| compound | symmetry | theory | remark | result |
|---|---|---|---|---|
| In(101)/hexagonal CuAlO2(10-10) interface | - | r2SCAN+rVV10 | this method failed a lab check: work of separation | ideal work of separation (W_sep) 0.550 J/m^2 |
| BaZrN2(001)/BaHfN2(001) interface | - | r2SCAN+rVV10 | - | ideal work of separation (W_sep) 1.46 J/m^2; shortest nearest-neighbor distance across the interface 2.75 Å; interface dipole 0.0168 eV |
| In0.5625Ga0.4375As/Al0.125Ga0.875As0.1875Sb0.8125 heterojunction, coherently strained to (001)-oriented InP | - | HSE06 + SOC | - | electron barrier from In0.5625Ga0.4375As into Al0.125Ga0.875As0.1875Sb0.8125 0.816 eV; hole barrier from In0.5625Ga0.4375As into Al0.125Ga0.875As0.1875Sb0.8125 -0.613 eV; calculated energy gap of In0.5625Ga0.4375As 0.601 eV; calculated energy gap of Al0.125Ga0.875As0.1875Sb0.8125 0.803 eV |
| Ta8CoSi3 | P4/nnc | r2SCAN | - | volume 15.9 A^3/atom |
| Mo contact on Cd2SeTe(001) | - | r2SCAN | - | specific interfacial energy 1.45 J/m^2 |
| perovskite CaSnO3(001)/YScO3(001) interface | - | r2SCAN+rVV10 | - | ideal work of separation (W_sep) 3.43 J/m^2; shortest nearest-neighbor distance across the interface 2.06 Å; interface dipole 0.152 eV |
| BaTl on amorphous HfO2 | - | r2SCAN with HSE06 band edges | a learned potential made the glass; doubtful | hole barrier height 4.61 eV |
| a-Al0.7Nb0.3O1.8 deposited on GaN | - | r2SCAN | a learned potential made the glass | gate dielectric density 3.35 g cm⁻³; electronic dielectric constant of the gate insulator 3.15 |